Calculated properties

Within r²SCAN, olivine LiNiAsO<sub>4</sub> is found to have a net magnetic moment of 0.00 μB/atom. orthorhombic Zr<sub>3</sub>Ni<sub>2</sub>Si<sub>3</sub> [Cmcm] was studied in GGA-PBE, where its largest spin moment on one atom equals 0.000 μB.